Simulation summary

## rhombohedral zinc indium gallium oxide ZnInGaO4 (No. 160)
HSEsol results
calculated band gap: 3.06 eV
observed: ZnInGaO4 (R-3m): band gap = 3.5 eV (single crystal)

## orthorhombic Ag2FeGeS4 (No. 31)
HSE06 hybrid DFT results
calculated band gap: 2.16 eV

## high-BaSi2O5
HSE06 hybrid DFT results
calculated band gap: 6.57 eV

## orthorhombic cesium samarium cadmium selenide CsSmCdSe3 (No. 63)
HSE06 hybrid DFT results
remark: 4f levels left out
calculated band gap: 3.04 eV
observed: band gap = 2.47 eV (single crystal, (010) face)

## Sc2W3O12 (Pbcn)
HSE06 hybrid DFT results
calculated band gap: 5.77 eV

## MgCdSe2 (Pna21)
HSE06 hybrid DFT results
calculated band gap: 2.59 eV

## tetragonal lanthanum manganese silicide LaMnSi (No. 129)
r2SCAN meta-GGA results
calculated band gap: 0.00 eV

## tetragonal MgGa2SiN4 (No. 121)
HSE06 hybrid DFT results
calculated band gap: 4.24 eV

## tetragonal copper magnesium indium selenide CuMg2InSe4 (No. 82)
HSE06 hybrid DFT results
calculated band gap: 1.89 eV

## monoclinic Tl4SiS4 (No. 9)
DD-r2SCANH with spin-orbit coupling results
calculated band gap: 2.51 eV
observed: Tl4SiS4 (phase not stated): band gap = 2.2 eV

## trigonal nickel vanadium telluride NiVTe2 (No. 164)
r2SCAN meta-GGA results
calculated band gap: 0.00 eV

## orthorhombic lead titanium oxide Pb3TiO5 (No. 59)
HSE06 hybrid DFT results
calculated band gap: 3.35 eV

## monoclinic Bi2SiO5 (No. 15)
HSE06 hybrid DFT results
calculated band gap: 4.12 eV

## Ga2SiS (I-42d)
TASK results
calculated band gap: 2.23 eV

## tetragonal ordered AlSb0.5P0.5 (No. 122)
r2SCAN+rVV10 results
calculated band gap: 1.45 eV

## monoclinic Ba2GeTe2Se2 (No. 11)
HSE06 hybrid DFT results
calculated band gap: 1.54 eV

## scheelite-type SrMoO4 (No. 88)
HSE06 hybrid DFT results
calculated band gap: 5.25 eV

## orthorhombic cesium lutetium cadmium telluride CsLuCdTe3 (No. 63)
HSE06 hybrid DFT results
calculated band gap: 2.25 eV

## monoclinic SiSe2 (No. 14)
HSE06 hybrid DFT results
calculated band gap: 3.29 eV
observed: SiSe2 (phase not stated): band gap = 2.4 eV

## orthorhombic PdPS (No. 60)
an optimally tuned hybrid with spin-orbit coupling results
calculated band gap: 1.67 eV
observed: band gap = 1.4 eV (single crystal, 300 to 450 K, thermal gap, twice the activation energy, resistivity vs temperature)

## orthorhombic ordered MgSe0.5S0.5 (No. 33)
HSE06 hybrid DFT results
calculated band gap: 4.00 eV

## tetragonal perovskite BaTiO3
DD-r2SCANH with spin-orbit coupling results
calculated band gap: 3.77 eV
observed: band gap = 3.3 eV (tetragonal)

## CaBi2O4 (C2/m)
DD-RSH-CAM with spin-orbit coupling results
calculated band gap: 3.66 eV

## tetragonal intermetallic FeGa3 (No. 136)
HSE06 hybrid DFT results
calculated band gap: 0.97 eV